We ran WC on a (110) slab of platinum germanide PtGe<sub>2</sub> (No. 58) (8.5 Å thick film) (remark: doubtful: it includes the strain energy of another functional's geometry) and found that its specific surface energy is 1.12 J m⁻².
When the (101) surface of Mg5Zr4 (I4/mmm) (7.6 Å film) is calculated with LDA (remark: doubtful: it includes the strain energy of another functional's geometry), the specific surface energy is 1.46 J m⁻².
When a (110) slab of Ta-V-Fe compound Ta<sub>2</sub>VFe (No. 225) (4.3 Å thick film) is calculated with HISS (remark: doubtful: it includes the strain energy of another functional's geometry), the specific surface energy is 2.89 J m⁻².
We ran PBEsol on a (001) slab of Sr-Pb compound Sr<sub>2</sub>Pb (No. 62) (10.1 Å thick film) and found that its specific surface energy is 0.56 J m⁻².
We ran r2SCAN+SOC on a (100) slab of lanthanum rhodium palladium silicide LaRhPdSi<sub>2</sub> (No. 119) (4.1 Å thick film) (remark: doubtful: it includes the strain energy of another functional's geometry) and found that its specific surface energy is 1.47 J m⁻².
When the (110) surface of ScGa2N3 (Cmc21) (9.7 Å film) is calculated with N12 (remark: doubtful: it includes the strain energy of another functional's geometry), the specific surface energy is 1.40 J m⁻².
When a (11-20) slab of Sr-Ca-La compound Sr<sub>2</sub>Ca<sub>4</sub>La (No. 156) (5.8 Å thick film) is calculated with r²SCAN, the specific surface energy is 0.50 J m⁻².
We ran LDA (VWN) on a (110) slab of Pt-Pd-Sn compound Pt<sub>2</sub>Pd<sub>2</sub>Sn (No. 12) (10.2 Å thick film) (remark: doubtful: it includes the strain energy of another functional's geometry) and found that its specific surface energy is 2.07 J m⁻².
When the (010) surface of RaMg2S3 (Immm) (7.8 Å film) is calculated with HSE06, the specific surface energy is 0.46 J m⁻².
When a (11-20) slab of magnesium scandium manganese oxide MgSc<sub>2</sub>MnO<sub>6</sub> (No. 148) (10.5 Å thick film) is calculated with r2SCAN+rVV10 (remark: doubtful: it includes the strain energy of another functional's geometry), the specific surface energy is 1.64 J m⁻².
When the (11-20) surface of Y2C (P-3m1) (8.9 Å film) is calculated with r2SCAN+SOC (remark: doubtful: it includes the strain energy of another functional's geometry), the specific surface energy is 1.30 J m⁻².
When a (100) slab of La-Pt-Zn compound La<sub>6</sub>PtZn<sub>5</sub> (No. 65) (7.8 Å thick film) is calculated with SevenNet-0 (machine-learned potential), the specific surface energy is 0.58 J m⁻².